Task: estimate the r²SCAN result for the (10-10) facet of MnCuGa [P-62m, no. 189] (thickness t = 8.1 Å).
Answer: workfunction 4.42 eV

Q: What does GGA-PBEsol give for the (10-10) facet of YAlSi [P-62m, no. 189] (thickness t = 18.1 Å)?
A: The workfunction is 3.19 eV.

Q: What does r²SCAN+D3(BJ) give for the (110) facet of CrB-type YGe [Cmcm, no. 63] (thickness t = 11.8 Å)?
A: The workfunction is 2.34 eV.

Q: What does HSE give for the (010) surface of Mg8Ag2In [Imm2] (14.2 Å film)?
A: The workfunction is 3.62 eV.

Q: What does r²SCAN+SOC give for the (001) facet of MnP-type RhSb (thickness t = 6.3 Å)?
A: The workfunction is 4.66 eV.

Task: estimate the r²SCAN+rVV10 result for the (001) surface of Ti4In2C [I41/amd] (6.4 Å film).
Answer: workfunction 4.05 eV

Q: What does r²SCAN give for the (10-10) facet of Ca2MgRh3 [P63/mmc, no. 194] (thickness t = 4.7 Å)?
A: The workfunction is 2.76 eV.

Q: What does GGA-PBEsol give for the (11-20) facet of Ca2NiCu [R3m, no. 160] (thickness t = 4.0 Å)?
A: The workfunction is 3.32 eV.

Q: What does GAM give for the (001) facet of CaLaSi2 [Cmcm, no. 63] (thickness t = 9.8 Å)?
A: The workfunction is 3.63 eV.

Q: What does GGA-PBEsol give for a (001) film of Cr2ZrS4 (about 11 Å thick (on the ordered crystal's own axes), with Te for the outermost S)?
A: The workfunction is 4.51 eV.

Q: What does r²SCAN give for a (10-11) surface slab of PtAg (approximately 9 Å in thickness, {20-21}-oriented in the parent hexagonal frame, gold in place of the outermost silver)?
A: The workfunction is 5.10 eV.

Q: What does GGA-PBEsol give for a two-dimensional crystal of ZrTi2SnSe8?
A: The workfunction is 5.50 eV.